cubic In2O3, Au_In center, charge +2, on the In site with 6 O at 2.18 Å, atom: In with 6 O at 2.11 to 2.29 Å, 3.4 Å from the defect; PBEsol ΔSCF on r²SCAN geometries (remark: such values missed their lab check, which had only other elements); In 3d core-level shift relative to the same site in the perfect crystal 0.69 eV; In 3d BE shift referenced to the mean over In sites in the pristine host 0.71 eV
GaN (wurtzite), B content 16.7% of cation sites, (0001) film, -1% epitaxial strain, one Ga40B8N48 SQS supercell, single-domain state; r²SCAN+rVV10 (remark: functionals disagree widely); frozen-ion piezoelectric stress coefficient e33 -0.93 C/m²; relaxed-ion minus clamped-ion piezoelectric constant e33 0.89 C/m²
amorphous In-Ga-Zn oxide (In:Ga:Zn = 2:2:1), H atom (of a hydroxyl; nearest O at 0.987 and 1.94 Å; its O has Ga at 1.97 Å (which has 5 O), Zn at 2.08 Å (4 O), In at 2.32 Å (3 O)) at interstitial H (charge -1; as a hydroxyl; nearest metals Ga at 2.4 Å, Zn at 2.4 Å, Ga at 2.6 Å, In at 2.8 Å and Zn at 2.9 Å); LAK on r²SCAN geometries (remark: such values missed their lab check, which had only other elements; a learned potential made the glass; it may ionize in a larger cell; metals trap two of the electrons, and in HSE06 such forms are almost never as stable as charge +1); ²H NMR quadrupolar coupling parameter C_Q 0.230 MHz; asymmetry parameter of the nuclear quadrupole interaction 0.08
regular network Ga-O bond near the interface of a-InGaZnO4 with an a-HfO2 overlayer, 1.4 Å into the amorphous InGaZnO4 from interface 1, total charge 0, reaction: among the atoms of Ga-O + HF, a step that breaks Ga-O, In-O, In-O, In-O, In-F, In-O, In-O, Zn-O, Zn-O, O-Hf, O-Hf and Hf-O and forms Ga-F, Ga-O, Ga-O, Ga-O, In-O, In-O, In-O, In-O, Zn-O, O-Hf, Hf-O, Hf-O and Hf-H; HSE06 (remark: one path at one site in one model; a more direct path may be much lower; may include a change elsewhere in the stack; not checked against measurements); E_TS − E(site⁰) − E(HF, gas) 0.48 eV
the gas-phase dissociative electron attachment e⁻ + GeF2I2 → GeF2I + I⁻; CCSD(T)//ωB97X-D3(BJ) (remark: not checked against measurements); thermodynamic threshold (T = 0 K) -0.39 eV
F_O in amorphous Ga-Zn oxide (Ga:Zn = 1:5), +1 charge state, F as fluoride coordinated to three Zn atoms at 1.96, 2.18 and 2.18 Å; r2SCAN (remark: a learned potential made the glass); highest harmonic vibrational frequency of the defect atoms (host fixed) 354 cm⁻¹; net Bader charge of that fluorine atom -0.80 e
heavily B-doped 4H-SiC (P6_3mc) with 6.25% substitution on the Si sublattice (3.0×10²¹ cm⁻³), ordered neutral h-site dopants, 4 C neighbors, undoped-host lattice (r2SCAN), site sym. 3m, w/o SOC; r2SCAN (remark: not checked against measurements; another form is close in energy, and other methods may prefer it); ratio of free-hole concentration to dopant concentration 1
trigonal YOF, Si_i center; G₀W₀@r²SCAN + r²SCAN relaxation energies (remark: a lower state may be missing; the host's gap may be too narrow; not converged with the cell's size; not checked against measurements); transition level (2+/0) above E_v 5.37 eV
free pair of neutral strontium and ruthenium atoms, ΔE = E_pair − ΣE_atom, lowest electronic state identified; scalar-relativistic r²SCAN (remark: not checked against measurements); E_int at R = 0.8 Å 503.7 eV; E_int at R = 0.9 Å 307.0 eV; E_int at R = 1 Å 186.4 eV; E_int at R = 1.1 Å 113.9 eV; E_int at R = 1.2 Å 69.92 eV; E_int at R = 1.3 Å 42.64 eV
substitutional Nb on the W site in freestanding 2H-WSe2 monolayer; HSE06; equilibrium charge state at midgap -1 e; q_max (stable charge states) 0.00 e; stable charge state, min. -1 e
gas-phase dissociative electron attachment e⁻ + Al(tBu)Cl2 → AlCl2 + tBu⁻; B2GP-PLYP-D3(BJ)//ωB97X-D3(BJ) (remark: not checked against measurements); thermodynamic threshold (T = 0 K) 3.12 eV
monoclinic Al7BN8 (Cm), Hf_Al center, ordered alloy, Wyckoff position 4b, coordinated by 4 N at an average distance of 1.90 Å; DD-RSH-CAM; shortest Hf–N bond length, q = +1 1.99 Å; displacement of Hf from the lattice site in charge state +1 0.10 Å; shortest Hf–N bond length, q = 0 2.04 Å; displacement of Hf from the lattice site in charge state 0 0.14 Å; shortest Hf–N bond length, q = -1 2.06 Å; displacement of Hf from the lattice site in charge state -1 0.16 Å
interstitial hydrogen in amorphous indium zinc oxide (In:Zn = 1:5), 150-atom supercell, sample 6; HSE06 (remark: a learned potential made the glass; the activation energy is too high, to judge by measurements; the highest saddle's energy is only estimated); long-range migration barrier from the lowest-energy site, charge state +1 1.02 eV
monoclinic HfO2 (P21/c), Al on Hf's site, net spin 1 μB at charge 0 and 0 μB at charge -1; HISS (remark: the same atoms are lower as another defect; such values missed their lab check); photon energy of vertical emission on electron capture at charge 0, if radiative 3.55 eV
near-interfacial (V_O + 2 H) defect in the a-Al2O3/bixbyite In2O3(001) heterostructure, depth into In2O3 (bixbyite) from interface 1: 4.7 Å; HSE06 (remark: one site in one model; a metastable level; the passivant doesn't stay bonded at the defect; this method missed its lab check); (+4/+3) charge-transition level measured from the valence-band top of bixbyite In2O3 2.41 eV; (+3/+2) charge-transition level measured from the valence-band top of bixbyite In2O3 1.72 eV
perovskite CaTiO3 with 1 Sc for Ti and 1 Nb for Ti in 8 formula units, lowest arrangement found, stress-free, space group P1, pseudocubic axes a ≤ b ≤ c; r²SCAN+rVV10 (remark: not checked against measurements; the cell is polar, so this may be a frozen ferroelectric's response; includes local shifts around the defects); ionic polarization P_ion (nominal charges) 6.3 μC/cm2
tetragonal ZrO2 (P42/nmc), F_O center; HSE06 (remark: the host's gap may be too narrow; this method missed its lab check); transition level (1+/1-) above E_v 5.41 eV; transition level (1+/1-) below E_c 0.33 eV
polar orthorhombic (Pca21) ZrO2 with Si on 6.25% of the cation sites, (111) film at -1% biaxial strain, one quasi-random Zr30Si2O64 cell, single domain, axis 1 the long one and 3 along the polarization as counted from fluorite; r2SCAN (remark: not checked against measurements; the polar phase is strongly distorted); d33,f (clamped film, out-of-plane) -8.17 pm/V
Cu (Fm-3m), cleavage through a sheet of interstitial He in the (111) plane, 4.52 He per nm² or 1 per 4 primitive cells of the plane, neutral cell, cut between atomic planes 2.06 Å apart; r2SCAN (remark: the guests' form in the crystal is probably only metastable); decohesion stress at 0.25 Å opening without atomic relaxation 6.79 GPa; decohesion stress at 0.45 Å opening without atomic relaxation 8.29 GPa; decohesion stress at 0.58 Å opening without atomic relaxation 8.49 GPa; decohesion stress at 0.65 Å opening without atomic relaxation 8.42 GPa; decohesion stress at 0.9 Å opening without atomic relaxation 7.70 GPa; decohesion stress at 1.4 Å opening without atomic relaxation 5.46 GPa
NH2 on the unpassivated (111) face of bixbyite-phase Y2O3, molecular adsorption, coverage 0.52 nm⁻²; r²SCAN+rVV10; shortest bond length between an N atom of the adsorbate and an Y atom of the surface 2.47 Å; largest N-H bond length change, adsorbed minus free molecule -0.007 Å
amorphous In-Ga-Zn-O (In:Ga:Zn = 5:1:3), O atom (bonded to 3 In and 1 Zn; 2.65 Å from the defect) at an O vacancy (charge 0; the missing O was bonded to 2 In and 2 Zn; nearest metals Zn at 1.7 Å, Zn at 1.8 Å, In at 2.4 Å, In at 2.7 Å and Zn at 2.7 Å); LAK on r²SCAN geometries (remark: such values missed their lab check; a learned potential made the glass; the sign means little, as η is near 1); ¹⁷O quadrupolar coupling constant C_Q 1.51 MHz
dried a-SiO2 with strained, exposed Si atoms and 1.4 free OH groups per nm², C atom (in C3H8N; bonded to 3 H and C) of reacted Zr(NEtMe)4 (split into C9H24N3Zr (on O and Si) and C3H8N (on Si)), adsorption density 0.69 nm⁻²; r²SCAN ΔSCF on r²SCAN+rVV10 geometries (remark: its lab check passed, but had no case like this; one small patch, and a learned potential made the glass; the surface is metastable, as it has a lower form; other products may be lower); C 1s binding energy (referenced to the vacuum level of the adsorbate-free surface, calibrated to one measured line) 289.79 eV
amorphous In-Ga-Zn-O (In:Ga:Zn = 3:2:1), O atom (bonded to 4 In; 3.96 Å from the defect) at an O vacancy holding one H (charge -1; as H on metal; the missing O was bonded to 2 In, 1 Ga and 1 Zn; nearest metals Ga at 2.1 Å, In at 2.1 Å, Zn at 2.4 Å, In at 2.5 Å and In at 3.6 Å); r2SCAN (remark: not checked against measurements; a learned potential made the glass; metals trap two of the electrons, and in HSE06 such forms are almost never as stable as charge +1; includes a lasting rearrangement of the glass; without the cell's charged background, about 0.2 eV higher per unit of positive charge; with the core hole its sign may differ); initial-state O 1s core-level binding energy shift relative to the O average in the defect-free film -0.25 eV; defect-induced initial-state shift in the O 1s binding energy of the same atom 0.05 eV
second transition state in the aqueous cleavage of the Si-O bond of Si(CH2NH2)(OH)2-OSiH3 (a cluster model of a low-k film or a silane's monolayer) by OH⁻, 3 further explicit waters, etchant at 1 mol/L, associative path; at this point: Si-O breaks; B3LYP-D4/C-PCM; internuclear distance of the scissile Si–O bond to the leaving group 2.258 Å; abs(ν_imag) 152 cm⁻¹